Simulation summary

formula; case; functional; remark; result
clean cobalt (0001) surface; "reaction Ru(tmm)(CO)3 → C7H5O3Ru* + H* (by C-H scission; Ru(tmm)(CO)3 = tricarbonyl(trimethylenemethane)ruthenium) at a full inhibitor layer of aniline (bound by aniline → C6H6N* + ½ H2; 2.0 per nm²), 1.47 nm² cell, gas at 10 Pa"; transition-state theory on optB88-vdW//r²SCAN+rVV10; "not checked against measurements; from a constrained structure, not a true saddle; the inhibitors move aside, over an unknown barrier; the top may be a constrained point on the way into the layer; with estimated vibrations"; "log10 of the site-normalized net reaction rate in s⁻¹ at 150 °C, with competing channels neglected -4.0; log10 of the site-normalized net reaction rate in s⁻¹ at 250 °C, with competing channels neglected -3.6; log10 of the site-normalized net reaction rate in s⁻¹ at 350 °C, with competing channels neglected -3.2"
clean ruthenium (0001) surface; "reaction Ru(dmbd)(CO)3 → C9H9O3Ru* + H* (by C-H scission; Ru(dmbd)(CO)3 = tricarbonyl(2,3-dimethylbutadiene)ruthenium) at a full inhibitor layer of butylphosphonic acid (bound by BuPO3H2 → PC4H10O3* + ½ H2; 5.7 per nm²), 1.57 nm² cell, gas at 10 Pa"; transition-state theory on optB88-vdW//r²SCAN+rVV10; "not checked against measurements; a structure isn't fully relaxed; a surface atom is drawn up, over an unknown barrier; from a constrained structure, not a true saddle; the final products' energy is unknown; the reference layer relaxed to a lower form; with estimated vibrations"; "log10 of the site-normalized net reaction rate in s⁻¹ at 150 °C, with competing channels neglected -87.5; log10 of the site-normalized net reaction rate in s⁻¹ at 250 °C, with competing channels neglected -71.3; log10 of the site-normalized net reaction rate in s⁻¹ at 350 °C, with competing channels neglected -60.3"
clean rhodium (111) surface; "reaction BuSH → SBu* + H* (by S-H scission; BuSH = butanethiol), 0.99 nm² cell, gas at 10 Pa"; transition-state theory on optB88-vdW//r²SCAN+rVV10; "r2SCAN+rVV10 missed its lab check on sticking probabilities; its electronic state is in doubt; r2SCAN+rVV10's magnetism here may be an artefact"; "log10 of the site-normalized net reaction rate in s⁻¹ at 150 °C, with competing channels neglected 4.4; log10 of the site-normalized net reaction rate in s⁻¹ at 250 °C, with competing channels neglected 4.4; log10 of the site-normalized net reaction rate in s⁻¹ at 350 °C, with competing channels neglected 4.3; log10 of the site-normalized net reaction rate in s⁻¹ at 450 °C, with competing channels neglected 4.3"
β-Si3N4(0001) with 6.0 OH and 6.0 NH per nm²; reaction O-H* + RuCpEt(CO)2 → O-Ru(C5H5)(CO)2* + C2H6 (RuCpEt(CO)2 = dicarbonyl(cyclopentadienyl)(ethyl)ruthenium), 1.50 nm² cell, gas at 10 Pa; transition-state theory on rev-vdW-DF2//r²SCAN+rVV10; "this method missed its lab check on sticking probabilities; the slab has a lower form"; "log10 of the site-normalized net reaction rate in s⁻¹ at 150 °C, with competing channels neglected -9.0; log10 of the site-normalized net reaction rate in s⁻¹ at 250 °C, with competing channels neglected -7.5; log10 of the site-normalized net reaction rate in s⁻¹ at 350 °C, with competing channels neglected -6.5; log10 of the site-normalized net reaction rate in s⁻¹ at 450 °C, with competing channels neglected -5.7"
non-crystalline SiO₂ with 4.1 surface OH groups per square nanometer; "reaction O-[C3H9Si]* + MoO2Cl2 → O-MoO2Cl* + [C3H9Si]Cl at a full inhibitor layer of (diethylamino)trimethylsilane (bound by SiMe3(NEt2) + H* → SiC3H9* + C4H11N; 2.8 per nm²), less one molecule per cell,, 1.45 nm² cell, gas at 10 Pa"; transition-state theory on ωB97M-V//r²SCAN+rVV10; "not checked against measurements; one patch of a glass that a learned potential made; the slab has a lower form; with estimated vibrations"; "log10 of the site-normalized net reaction rate in s⁻¹ at 250 °C, with competing channels neglected -8.4; log10 of the site-normalized net reaction rate in s⁻¹ at 400 °C, with competing channels neglected -6.6; log10 of the site-normalized net reaction rate in s⁻¹ at 550 °C, with competing channels neglected -5.4"
non-crystalline HfO₂ with 6.7 surface OH groups per square nanometer; "reaction O-H* + MoCl5 → O-MoCl4* + HCl at a full inhibitor layer of aniline (bound by aniline + OH* → C6H6N* + H2O; 4.2 per nm²), 1.19 nm² cell, gas at 10 Pa"; transition-state theory on HSE06-D3(BJ)//r²SCAN+rVV10; "not checked against measurements; one patch of a glass that a learned potential made; the adsorbed precursor is ionized, so this holds only at about one per cell; with estimated vibrations"; "log10 of the site-normalized net reaction rate in s⁻¹ at 250 °C, with competing channels neglected -15.3; log10 of the site-normalized net reaction rate in s⁻¹ at 400 °C, with competing channels neglected -12.3; log10 of the site-normalized net reaction rate in s⁻¹ at 550 °C, with competing channels neglected -10.4"
amorphous TiO2 with 4.1 OH per nm²; "reaction [C5H6N]* + Ru(tmm)(CO)3 → [C5H6N]Ru(tmm)(CO)2* + CO (Ru(tmm)(CO)3 = tricarbonyl(trimethylenemethane)ruthenium) at a full inhibitor layer of pyridine (bound by pyridine + H* → C5H6N*; 1.4 per nm²), less one molecule per cell,, 1.46 nm² cell, gas at 10 Pa"; transition-state theory on HSE06-D3(BJ)//r²SCAN+rVV10; "not checked against measurements; a product has no bond to the surface, and might desorb; an unconfirmed saddle; one patch of a glass that a learned potential made; with estimated vibrations"; "log10 of the site-normalized net reaction rate in s⁻¹ at 150 °C, with competing channels neglected -17.0; log10 of the site-normalized net reaction rate in s⁻¹ at 250 °C, with competing channels neglected -13.9; log10 of the site-normalized net reaction rate in s⁻¹ at 350 °C, with competing channels neglected -11.8"
Si(100)-(2×1), with one H on each dimer atom, carrying the product of Mo(CO)6 → Mo(CO)5* + CO; reaction Mo(CO)5* + H2 → Mo(CO)4(H2)* + CO, 1.18 nm² cell, gas at 10 Pa; transition-state theory on HSE06-D3(BJ)//r²SCAN+rVV10; "not checked against measurements; a lower path may exist; the ligand could probably leave far faster unaided"; "log10 of the site-normalized net reaction rate in s⁻¹ at 150 °C, with competing channels neglected -11.8; log10 of the site-normalized net reaction rate in s⁻¹ at 250 °C, with competing channels neglected -8.5; log10 of the site-normalized net reaction rate in s⁻¹ at 350 °C, with competing channels neglected -6.3; log10 of the site-normalized net reaction rate in s⁻¹ at 450 °C, with competing channels neglected -4.7"
bare W(110); "reaction MoOCl4 → MoOCl3* + Cl* at a full inhibitor layer of bis(dimethylamino)dimethylsilane (bound by SiMe2(NMe2)2 → SiC4H12N* + C2H6N*; 1.3 per nm²), less one molecule per cell,, 1.48 nm² cell, gas at 10 Pa"; transition-state theory on r²SCAN+rVV10; "not checked against measurements; an upper limit; with estimated vibrations"; "log10 of the site-normalized net reaction rate in s⁻¹ at 250 °C, with competing channels neglected 4.2; log10 of the site-normalized net reaction rate in s⁻¹ at 400 °C, with competing channels neglected 4.1; log10 of the site-normalized net reaction rate in s⁻¹ at 550 °C, with competing channels neglected 4.1"
amorphous Al2O3 with 7.2 OH per nm²; "reaction Mo(CO)6 → Mo(CO)5* + CO at a full inhibitor layer of hexafluoroacetylacetone (enol) (bound by Hhfac + OH* → C5HO2F6* + H2O; 2.7 per nm²), 1.11 nm² cell, gas at 10 Pa"; transition-state theory on rev-vdW-DF2//r²SCAN+rVV10; "not checked against measurements; from a constrained structure, not a true saddle; one patch of a glass that a learned potential made; the final products' energy is unknown; the slab has a lower form; with estimated vibrations"; "log10 of the site-normalized net reaction rate in s⁻¹ at 150 °C, with competing channels neglected -82.1; log10 of the site-normalized net reaction rate in s⁻¹ at 250 °C, with competing channels neglected -66.4; log10 of the site-normalized net reaction rate in s⁻¹ at 350 °C, with competing channels neglected -55.8"
bare (100) face of TiN; "reaction [C2H5S]* + Ru(tmm)(CO)3 → [C2H5S]Ru(tmm)(CO)2* + CO (Ru(tmm)(CO)3 = tricarbonyl(trimethylenemethane)ruthenium) at a full inhibitor layer of ethanethiol (bound by EtSH → C2H5S* + ½ H2; 5.0 per nm²), 1.78 nm² cell, gas at 10 Pa"; transition-state theory on r²SCAN+rVV10; "not checked against measurements; an unconfirmed saddle; its electronic state is in doubt; other bonds change too; with estimated vibrations"; "log10 of the site-normalized net reaction rate in s⁻¹ at 150 °C, with competing channels neglected -22.6; log10 of the site-normalized net reaction rate in s⁻¹ at 250 °C, with competing channels neglected -18.8; log10 of the site-normalized net reaction rate in s⁻¹ at 350 °C, with competing channels neglected -16.1"
clean platinum (111) surface; "reaction [C2H4O]H* + HfCl4 → [C2H4O]HfCl3* + HCl at a full inhibitor layer of ethanol (bound by EtOH → C2H5O* + ½ H2; 4.2 per nm²), 1.67 nm² cell, gas at 10 Pa"; transition-state theory on r²SCAN+rVV10; "not checked against measurements; from a constrained structure, not a true saddle; the reference layer relaxed to a lower form; with estimated vibrations"; "log10 of the site-normalized net reaction rate in s⁻¹ at 150 °C, with competing channels neglected -1.0; log10 of the site-normalized net reaction rate in s⁻¹ at 250 °C, with competing channels neglected 1.7; log10 of the site-normalized net reaction rate in s⁻¹ at 350 °C, with competing channels neglected 3.1"
amorphous WO3 with 4.1 OH per nm² (a model of tungsten's native oxide); "reaction [C2H3O2]* + MoO2Cl2 → Cl* + [C2H3O2]MoO2Cl at a full inhibitor layer of acetic acid (bound by AcOH + OH* → C2H3O2* + H2O; 3.4 per nm²), less one molecule per cell,, 1.46 nm² cell, gas at 10 Pa"; transition-state theory on r²SCAN+rVV10; "not checked against measurements; from a constrained structure, not a true saddle; one patch of a glass that a learned potential made; with estimated vibrations"; "log10 of the site-normalized net reaction rate in s⁻¹ at 250 °C, with competing channels neglected -12.4; log10 of the site-normalized net reaction rate in s⁻¹ at 400 °C, with competing channels neglected -9.7; log10 of the site-normalized net reaction rate in s⁻¹ at 550 °C, with competing channels neglected -8.0"
wurtzite-type CoO(0001) surface with a bridging OH coverage of 5.7 nm⁻² (model of the native oxide of Co); "reaction HfCl4 → HfCl3* + Cl* at a full inhibitor layer of acetic acid (bound by AcOH + OH* → C2H3O2* + H2O; 5.7 per nm²), less one molecule per cell,, 1.40 nm² cell, gas at 10 Pa"; transition-state theory on r²SCAN+rVV10; "not checked against measurements; from a constrained structure, not a true saddle; other bonds change too; the product can fall back, so it assumes a further step that takes 1 s; with estimated vibrations"; "log10 of the site-normalized net reaction rate in s⁻¹ at 150 °C, with competing channels neglected -2.6; log10 of the site-normalized net reaction rate in s⁻¹ at 250 °C, with competing channels neglected -1.9; log10 of the site-normalized net reaction rate in s⁻¹ at 350 °C, with competing channels neglected -1.4"
non-crystalline Ta₂O₅ with 4.7 surface OH groups per square nanometer; "reaction O-[C5H13O2Si]* + MoO2Cl2 → O-MoO2Cl* + [C5H13O2Si]Cl at a full inhibitor layer of trimethoxy(propyl)silane (bound by Si(nPr)(OMe)3 + H* → SiC5H13O2* + CH4O; 1.6 per nm²), less one molecule per cell,, 1.27 nm² cell, gas at 10 Pa"; transition-state theory on optB88-vdW//r²SCAN+rVV10; "not checked against measurements; an unconfirmed saddle; one patch of a glass that a learned potential made; the separated products may be too high; the slab has a lower form; with estimated vibrations"; "log10 of the site-normalized net reaction rate in s⁻¹ at 250 °C, with competing channels neglected -9.1; log10 of the site-normalized net reaction rate in s⁻¹ at 400 °C, with competing channels neglected -7.2; log10 of the site-normalized net reaction rate in s⁻¹ at 550 °C, with competing channels neglected -6.0"
clean copper (111) surface; "reaction [C6H13S]* + Ru(tmm)(CO)3 → [C6H13S]Ru(tmm)(CO)2* + CO (Ru(tmm)(CO)3 = tricarbonyl(trimethylenemethane)ruthenium) at a full inhibitor layer of hexanethiol (bound by HexSH → C6H13S* + ½ H2; 6.1 per nm²), less one molecule per cell,, 1.48 nm² cell, gas at 10 Pa"; transition-state theory on r²SCAN+rVV10; "not checked against measurements; a structure isn't fully relaxed; from a constrained structure, not a true saddle; the final products' energy is unknown; with estimated vibrations"; "log10 of the site-normalized net reaction rate in s⁻¹ at 150 °C, with competing channels neglected -33.7; log10 of the site-normalized net reaction rate in s⁻¹ at 250 °C, with competing channels neglected -27.4; log10 of the site-normalized net reaction rate in s⁻¹ at 350 °C, with competing channels neglected -23.1"
amorphous MoO3 with 4.1 OH per nm² (a model of molybdenum's native oxide); "reaction Ru(tmm)(CO)3 → Ru(tmm)(CO)2* + CO (Ru(tmm)(CO)3 = tricarbonyl(trimethylenemethane)ruthenium) at a full inhibitor layer of (dimethylamino)trimethylsilane (bound by SiMe3(NMe2) + H* → SiC3H9* + C2H7N; 2.7 per nm²), 1.46 nm² cell, gas at 10 Pa"; transition-state theory on optB88-vdW//r²SCAN+rVV10; "not checked against measurements; one patch of a glass that a learned potential made; with estimated vibrations"; "log10 of the site-normalized net reaction rate in s⁻¹ at 150 °C, with competing channels neglected -16.0; log10 of the site-normalized net reaction rate in s⁻¹ at 250 °C, with competing channels neglected -13.0; log10 of the site-normalized net reaction rate in s⁻¹ at 350 °C, with competing channels neglected -10.9"
Cu₂O(100) with a bridging OH density of 5.6 nm⁻², as a model of the native oxide on Cu; reaction O-H* + AlMe3 → O-AlMe2* + CH4 (AlMe3 = trimethylaluminium), 1.43 nm² cell, gas at 10 Pa; transition-state theory on r²SCAN+rVV10; this method missed its lab check on sticking probabilities; "log10 of the site-normalized net reaction rate in s⁻¹ at 150 °C, with competing channels neglected 4.5; log10 of the site-normalized net reaction rate in s⁻¹ at 250 °C, with competing channels neglected 4.4; log10 of the site-normalized net reaction rate in s⁻¹ at 350 °C, with competing channels neglected 4.4; log10 of the site-normalized net reaction rate in s⁻¹ at 450 °C, with competing channels neglected 4.3"
bare Mo(110); "reaction MoCl5 → MoCl5* (between the inhibitors) at a full inhibitor layer of butanethiol (bound by BuSH → C4H9S* + ½ H2; 5.9 per nm²), less one molecule per cell,, 1.54 nm² cell, gas at 10 Pa"; transition-state theory on rev-vdW-DF2//r²SCAN+rVV10; "not checked against measurements; from a constrained structure, not a true saddle; its electronic state is in doubt; the adsorbed precursor is ionized, so this holds only at about one per cell; the inhibitors move aside, over an unknown barrier; the top may be a constrained point on the way into the layer; with estimated vibrations"; "log10 of the site-normalized net reaction rate in s⁻¹ at 250 °C, with competing channels neglected 4.1; log10 of the site-normalized net reaction rate in s⁻¹ at 400 °C, with competing channels neglected 4.1; log10 of the site-normalized net reaction rate in s⁻¹ at 550 °C, with competing channels neglected 3.9"